Simulation summary

Free holes in RbDyS2 (R-3m) was studied in HSE06 hybrid DFT, where its Seebeck coefficient α for a doping density of 1e+18/cm³ at 900 K equals 715 μV K⁻¹, its Seebeck coefficient α for a doping density of 1e+19/cm³ at 900 K equals 517 μV K⁻¹, its Seebeck coefficient α for a doping density of 1e+20/cm³ at 900 K equals 322 μV K⁻¹ and its Seebeck coefficient α for a doping density of 1e+21/cm³ at 900 K equals 150 μV K⁻¹.
Within r2SCAN meta-GGA, BaCrSe2F (P21/m) is found to have a one-dimensional r.m.s. amplitude of vibration of barium atoms at 0 K of 0.042 angstrom, a one-dimensional r.m.s. amplitude of vibration of chromium atoms at 0 K of 0.043 angstrom, a one-dimensional r.m.s. amplitude of vibration of selenium atoms at 0 K of 0.043 angstrom and a one-dimensional r.m.s. amplitude of vibration of fluorine atoms at 0 K of 0.067 angstrom.